- Ca2HfTaN4 in #10: MACE-MPA-0 (machine-learned potential) volume 12.7 Å³ per atom
- CoSnPb in #46: SCAN+rVV10 volume 18.9 Å³ per atom
- NbCuCo4 in #216: r2SCAN (remark: without LO-TO splitting) highest zone-center phonon frequency 393 cm⁻¹
- MoNi6Al in P4/mmm: r2SCAN formation energy -0.22 eV per atom